Calculated properties

* WVCoN4 [P3m1]: r2SCAN meta-GGA D_calc 8.18 g/cm³, E_hull (compound itself excluded from the hull) 63 meV per atom, cohesion energy 5.75 eV/atom, N(EF) 0.08 per eV per atom
* RuCoFeSi [F-43m]: r2SCAN+rVV10 D_calc 8.57 g/cm³, E_hull (compound itself excluded from the hull) 31 meV per atom, cohesion energy 5.77 eV/atom, N(EF) 0.22 per eV per atom
* BaS2 [I4/mmm]: r2SCAN meta-GGA D_calc 3.86 g/cm³, E_hull (compound itself excluded from the hull) 60 meV per atom, cohesion energy 4.25 eV/atom; vs experimental value: BaS2 (YbS2 type, C2/c): density = 3.84 g/cm³ (single crystal, X-ray density, X-ray diffraction)
* YAlSiO5 [P21/c]: r2SCAN meta-GGA D_calc 3.47 g/cm³, cohesion energy 6.75 eV/atom
* Pt2GaSe5F [P21/m]: r2SCAN+rVV10 D_calc 7.58 g/cm³, E_hull (compound itself excluded from the hull) 45 meV per atom, cohesion energy 4.11 eV/atom
* NbCuO4 [P21/c]: r2SCAN meta-GGA D_calc 4.78 g/cm³, E_hull (compound itself excluded from the hull) 68 meV per atom, cohesion energy 5.49 eV/atom
* MgHfPt2Sb2 [P-4m2]: r2SCAN+rVV10 D_calc 11.01 g/cm³, E_hull (compound itself excluded from the hull) 9 meV per atom, cohesion energy 5.32 eV/atom, N(EF) 0.00 per eV per atom
* Ru4B [P-6m2]: r2SCAN meta-GGA D_calc 11.34 g/cm³, E_hull (compound itself excluded from the hull) 49 meV per atom, cohesion energy 6.37 eV/atom, N(EF) 0.65 per eV per atom
* Cu3CaO4 [P2/m]: r2SCAN+U D_calc 5.53 g/cm³
* BAsO4 [Cc]: r2SCAN+rVV10 D_calc 3.60 g/cm³, E_hull (compound itself excluded from the hull) 17 meV per atom, cohesion energy 5.31 eV/atom; vs experimental value: BAsO4 (I-4): density = 3.64 g/cm³
* IrY2Se5 [Cm]: r2SCAN+rVV10 D_calc 6.29 g/cm³, E_hull (compound itself excluded from the hull) 59 meV per atom, cohesion energy 5.19 eV/atom, N(EF) 0.06 per eV per atom
* RuSiO4 [I41md]: r2SCAN meta-GGA D_calc 5.83 g/cm³, E_hull (compound itself excluded from the hull) 134 meV per atom, cohesion energy 5.69 eV/atom